{"compound": "densified amorphous SiO2", "system": "one triplet O2 molecule, at one cell's bottleneck, in a ring of 10 Si and 10 O atoms, centred 1.98 Å from the nearest atom of the undisturbed glass, closest contact O to O 2.37 Å", "method": "r2SCAN on r2SCAN+rVV10 geometries", "remark": "not checked against measurements; the glass is a bond-switching model; the search can miss sites where the gas takes an electron or reacts", "activation energy of permeability (peak of the lowest-barrier path across the glass, gas-phase reference) [eV]": 1.84, "activation energy for diffusion, from the most stable site to the top of the easiest path through the glass [eV]": 1.72}
{"compound": "a-SiN:H with 20 at.% H (Si44N62H26 model)", "system": "one Ar atom, bottleneck site of one supercell, within a ring formed by 7 Si and 7 N atoms, centred 1.12 Å from the closest atom of the undistorted network, shortest contact Ar···H = 2.01 Å", "method": "r2SCAN+rVV10", "remark": "not checked against measurements; the glass is a bond-switching model", "activation energy of permeability (peak of the lowest-barrier path across the glass, gas-phase reference) [eV]": 5.23, "activation energy for diffusion, from the most stable site to the top of the easiest path through the glass [eV]": 4.81, "ZPE correction to the permeation barrier [eV]": 0.03}
{"compound": "Al2SiO5 (amorphous)", "system": "one H2 molecule, at the bottleneck of one simulation cell, within a ring of 2 Al, 3 Si and 5 O, centered 1.64 Å from the nearest atom of the unperturbed glass, shortest contact H···O 2.00 Å", "method": "r2SCAN+rVV10", "remark": "not checked against measurements; a learned potential made the glass", "activation energy of permeability (peak of the lowest-barrier path across the glass, gas-phase reference) [eV]": 1.29, "activation energy for diffusion, from the most stable site to the top of the easiest path through the glass [eV]": 1.27, "ZPE correction to the permeation barrier [eV]": 0.17}
{"compound": "Si28B24N54C8H10 model of amorphous SiBCN with 8 at.% hydrogen", "system": "one NH3 molecule, at the bottleneck of a single glass model, ring made of 4 Si, 5 B and 9 N, centered 1.65 Å from the nearest atom of the undeformed glass, closest gas–glass pair N–H at 1.84 Å", "method": "PBE0-D3(BJ) on r2SCAN+rVV10 geometries", "remark": "not checked against measurements; the glass is a bond-switching model; for the intact gas, which may also react with the glass; a lower path may be missing", "activation energy of permeability (peak of the lowest-barrier path across the glass, gas-phase reference) [eV]": 0.16, "activation energy for diffusion, from the most stable site to the top of the easiest path through the glass [eV]": 1.54}
{"compound": "FSG dielectric (SiOF) with [F] = 7 at.% (Si36F8O68)", "system": "one HCl molecule", "method": "PBE0-D3(BJ) on r2SCAN+rVV10 geometries", "remark": "not checked against measurements; the glass is a bond-switching model", "median permeation activation energy EP (5 cells, maximum along the most favorable pathway through the glass, measured from the free gas) [eV]": 0.68, "median Ea for diffusion (highest transition state on the easiest route through the glass vs. the most stable site, n = 5 cells) [eV]": 1.06}
{"compound": "borophosphosilicate glass with three B and two P to 14 Si (modelled as Si28B6P4O75)", "system": "one Cl2 molecule, at one cell's bottleneck, in a ring of 7 Si, 3 B, 1 P and 11 O atoms, centred 1.73 Å from the nearest atom of the undisturbed glass, closest contact Cl to B 2.62 Å", "method": "PBE0-D3(BJ) on r2SCAN+rVV10 geometries", "remark": "not checked against measurements; the glass is a bond-switching model; bonds of the glass change", "activation energy of permeability (peak of the lowest-barrier path across the glass, gas-phase reference) [eV]": 1.64, "activation energy for diffusion, from the most stable site to the top of the easiest path through the glass [eV]": 2.02}
{"compound": "ZrO2 (amorphous)", "system": "one He atom", "method": "PBE0-D3(BJ) on r2SCAN+rVV10 geometries", "remark": "not checked against measurements; a learned potential made the glass", "median permeation activation energy EP (5 cells, maximum along the most favorable pathway through the glass, measured from the free gas) [eV]": 2.16, "median Ea for diffusion (highest transition state on the easiest route through the glass vs. the most stable site, n = 5 cells) [eV]": 1.98}
{"compound": "amorphous carbon hydrogenated to 36 at.% H (model composition C96H54)", "system": "one CO molecule, at the bottleneck of one cell, 23-membered C ring, centered 1.57 Å from the nearest atom of the unperturbed glass, shortest contact O–H 2.06 Å", "method": "r2SCAN+rVV10", "remark": "not checked against measurements; the glass is a bond-switching model; for the intact gas, which may also react with the glass", "activation energy of permeability (peak of the lowest-barrier path across the glass, gas-phase reference) [eV]": 1.65, "activation energy for diffusion, from the most stable site to the top of the easiest path through the glass [eV]": 1.52, "ZPE correction to the permeation barrier [eV]": 0.06}